| crystal | space group | case | method | strain normal to the (0001) plane [%] |
|---|---|---|---|---|
| ZrRuSi | P-62m | -3% biaxial strain in the (0001) plane | GGA-PBE | 3.456 |
| ordered In0.875Al0.125P0.375Sb0.625 | #156 | (0001) plane strained biaxially by +1.6% | GGA-PBEsol | -0.888 |
| ordered AlSe0.75S0.25 | #156 | (0001) plane strained biaxially by +3% | PBE+D3(BJ) | -1.711 |
| Mo2Ti2C3Si | #194 | (0001) plane strained biaxially by -0.8% | GGA-PBE | 0.623 |
| klockmannite CuSe | P63/mmc | +0.8% biaxial strain in the (0001) plane | GGA-PBEsol | -0.346 |
| MoNbSe2Te2 | #187 | (0001) plane strained biaxially by -1% | rev-vdW-DF2 | 0.810 |
| HfSiC2 | #160 | (0001) plane strained biaxially by +1% | GGA-PBEsol | -0.541 |
| Ge2As2Te5 | P-3m1 | -1.2% biaxial strain in the (0001) plane | rVV10 | 1.267 |